Simulation summary

1. tetragonal ordered MnCo2Ge0.5Si0.5 (space group P4/mmm): r²SCAN magnetic moment per atom 1.2 μB per atom
2. monoclinic BaSi(PO4)2 (space group C2/m): r²SCAN magnetic moment per atom 0.0 μB per atom
3. tetragonal Li2Zr2Rh2TlSb (space group I-42d): r2SCAN+rVV10 magnetic moment per atom 0.0 μB per atom
4. tetragonal Sn3As4 (space group I-42m): r2SCAN+rVV10 magnetic moment per atom 0.0 μB per atom
5. cubic MnCl2 (space group Fd-3m): r2SCAN+U+rVV10 (remark: the magnetic order is undecided) magnetic moment per atom 1.7 μB per atom
6. monoclinic MgBeGeSiN4 (space group Pc): r²SCAN magnetic moment per atom 0.0 μB per atom
7. rhombohedral SnNb2O4 (space group R3m): r2SCAN+rVV10 magnetic moment per atom 0.0 μB per atom
8. ZnGa5O8 (space group F-43m): r²SCAN magnetic moment per atom 0.0 μB per atom
9. triclinic MoO3 (space group P-1): r²SCAN magnetic moment per atom 0.0 μB per atom
10. Zn2PdO3 (space group Immm): r2SCAN+rVV10 magnetic moment per atom 0.0 μB per atom
11. trigonal MgCdZnP2 (space group P3m1): r2SCAN+rVV10 magnetic moment per atom 0.0 μB per atom
12. Hf8Tl3PbC4 (space group Pmm2): r²SCAN magnetic moment per atom 0.0 μB per atom